Calculated properties

* amorphous SiO₂ (4.1 F nm⁻²), ligand transfer F* + AlCl3 → Cl* + AlFCl2, which hands Cl to a top Si atom (originally bonded to 3 O and 1 F), 1.45 nm² cell: transition-state theory on ωB97M-V//r2SCAN+rVV10 with a CCSD(T) cluster correction (remark: r2SCAN+rVV10 missed its lab check on barriers; a higher saddle may lie on the way; one patch of a glass that a learned potential made; the products lie above the transition state; the surface is metastable, as it has a lower form) log10 of the rate of crossing the barrier in s⁻¹ (from the gas at 1 Torr, per free site, 150 °C) -3.9, log10 of the rate of crossing the barrier in s⁻¹ (from the gas at 1 Torr, per free site, 250 °C) -3.0, log10 of the rate of crossing the barrier in s⁻¹ (from the gas at 1 Torr, per free site, 350 °C) -2.4, log10 of the rate constant of crossing the barrier in s⁻¹ (from the adsorbed state, 150 °C) -1.7, log10 of the rate constant of crossing the barrier in s⁻¹ (from the adsorbed state, 250 °C) 0.9, log10 of the rate constant of crossing the barrier in s⁻¹ (from the adsorbed state, 350 °C) 2.7
* H-covered Ge(100)-(2×1) at 1 ML (one H per dimer atom), reaction Ge-H* + InMe3 → Ge-Me* + InHMe2 (ligand's swap with surface hydrogen), 1.28 nm² cell: transition-state theory on rev-vdW-DF2//r2SCAN+rVV10 (remark: not checked against measurements) log10 of the rate of crossing the barrier in s⁻¹ (from the gas at 1 Torr, per free site, 100 °C) -9.6, log10 of the rate of crossing the barrier in s⁻¹ (from the gas at 1 Torr, per free site, 200 °C) -7.6, log10 of the rate of crossing the barrier in s⁻¹ (from the gas at 1 Torr, per free site, 300 °C) -6.3, log10 of the rate of crossing the barrier in s⁻¹ (from the gas at 1 Torr, per free site, 400 °C) -5.3, log10 of the rate constant of crossing the barrier in s⁻¹ (from the adsorbed state, 100 °C) -2.5, log10 of the rate constant of crossing the barrier in s⁻¹ (from the adsorbed state, 200 °C) 0.6
* Si(111) with a monolayer of H (one on each outermost Si atom), etch step (*Si)3Si(OCH3) + HCl(g) → (*Si)2SiCl(OCH3) + *SiH (HCl breaking the Si-Si back bond), 1.15 nm² cell: transition-state theory on HSE06-D3(BJ)//r2SCAN+rVV10 with a CCSD(T) cluster correction (remark: r2SCAN+rVV10 missed its lab check on barriers) log10 of the rate of crossing the barrier in s⁻¹ (from the gas at 1 Torr, per free site, 25 °C) -27.1, log10 of the rate of crossing the barrier in s⁻¹ (from the gas at 1 Torr, per free site, 250 °C) -14.2, log10 of the rate of crossing the barrier in s⁻¹ (from the gas at 1 Torr, per free site, 600 °C) -7.2, log10 of the rate constant of crossing the barrier in s⁻¹ (from the adsorbed state, 25 °C) -21.7, log10 of the rate constant of crossing the barrier in s⁻¹ (from the adsorbed state, 250 °C) -7.0, log10 of the rate constant of crossing the barrier in s⁻¹ (from the adsorbed state, 600 °C) 0.8